Within r2SCAN+rVV10, a (11$\bar{1}$)-oriented Ga$_3$CuAs$_2$Te$_2$ surface (space group No. 5) (remark: may be polar) is found to have an E$_{surf}$ of 0.69 J m-2.